GaPt5P (P4/mmm, #123) by r2SCAN => DOS near E_F (about ±0.2 eV) 0.141 states/eV per atom
Sn3TeSe5 (P3m1, #156) by r2SCAN => DOS near E_F (about ±0.2 eV) 0.120 states/eV per atom
ReMoTiS6 (Cm, #8), at 1.5 GPa by BEEF-vdW => DOS near E_F (about ±0.2 eV) 0.204 states/eV per atom
CoCa3O6 (C2/m, #12) by r2SCAN => DOS near E_F (about ±0.2 eV) 0.519 states/eV per atom, spin polarisation in the vicinity of the Fermi level -99.98 %, largest local spin magnetic moment μ_spin 1.716 μB
Ag3PdTi4 (P4/mmm, #123) by HSE06 => DOS near E_F (about ±0.2 eV) 0.970 states/eV per atom
ordered Hf0.5Zr0.5SeTe (Cm, #8), -3% biaxial strain in the (100) plane by rVV10 => DOS near E_F (about ±0.2 eV) 0.261 states/eV per atom, elastic strain energy 16.44 meV/atom, average in-plane stress (tensile positive) -3.091 GPa
Au2InSn (R3m) by HSE06 => DOS near E_F (about ±0.2 eV) 0.365 states/eV per atom
PdLa2Mg2 (I4/mmm, #139) by OFR2 => DOS near E_F (about ±0.2 eV) 0.884 states/eV per atom
TaNbPt2 (C2/m), +0.8% biaxial strain in the (001) plane by BEEF-vdW => DOS near E_F (about ±0.2 eV) 0.888 states/eV per atom, elastic strain energy 2.706 meV/atom, average in-plane stress (tensile positive) 3.287 GPa
SnCuBa (Imm2, #44), on the lattice of BaAgSn by HSE06 => DOS near E_F (about ±0.2 eV) 0.143 states/eV per atom
Al4TiY (F-43m, #216) by r2SCAN => DOS near E_F (about ±0.2 eV) 0.447 states/eV per atom, ħω_p (directional average) 2.662 eV, direction-averaged resistivity scaling figure of merit (ρ_0λ) 25.71 10⁻¹⁶ Ω m²
Zn2AuYGe (I4mm, #107) by HISS => DOS near E_F (about ±0.2 eV) 0.191 states/eV per atom
silver monofluoride (P6_3/mmc, #194), +2.4% biaxial strain in the (0001) plane by PBEsol => DOS near E_F (about ±0.2 eV) 0.400 states/eV per atom, average v_F 1.333 10⁵ m/s, elastic strain energy 2.634 meV/atom, average in-plane stress (tensile positive) 1.164 GPa
CrFe2ZnN (P4/mmm) by optB88-vdW => DOS near E_F (about ±0.2 eV) 0.879 states/eV per atom, spin polarisation in the vicinity of the Fermi level -38.17 %, largest local spin magnetic moment μ_spin 1.945 μB
Pt2Mo-type Ni2Mo by r2SCAN => DOS near E_F (about ±0.2 eV) 0.683 states/eV per atom, average v_F 3.989 10⁵ m/s
BiAuSr (I4_1md, #109) by PBEsol => DOS near E_F (about ±0.2 eV) 0.427 states/eV per atom
MoNb2TaP4 (Pmm2, #25) by r2SCAN+D3(BJ)-ATM => DOS near E_F (about ±0.2 eV) 0.312 states/eV per atom
GaGe2Sb (I-42d), at 3 GPa by PBEsol => DOS near E_F (about ±0.2 eV) 0.028 states/eV per atom
YSi2 (P6/mmm) by PBEsol+U => DOS near E_F (about ±0.2 eV) 0.619 states/eV per atom, average v_F 6.531 10⁵ m/s
SnCuHf (F-43m, #216), on the lattice of HfIrSn by optB88-vdW => DOS near E_F (about ±0.2 eV) 0.583 states/eV per atom, average v_F 5.064 10⁵ m/s
TaMoS3Te (P3m1), -2% biaxial strain in the (0001) plane by rVV10 (remark: doubtful: two programs disagree under rVV10) => DOS near E_F (about ±0.2 eV) 0.763 states/eV per atom, largest local spin magnetic moment μ_spin 0.000 μB, elastic strain energy 8.022 meV/atom
Cu3Mo (Pmmn, #59), on the lattice of MoNi3 by PBEsol => DOS near E_F (about ±0.2 eV) 0.845 states/eV per atom
Al2Co3Si (P4/mmm, #123) by r2SCAN => DOS near E_F (about ±0.2 eV) 0.324 states/eV per atom, spin polarisation in the vicinity of the Fermi level 57.12 %, largest local spin magnetic moment μ_spin 0.683 μB
Ta2WTi2 (I4mm) by mBEEF => DOS near E_F (about ±0.2 eV) 1.718 states/eV per atom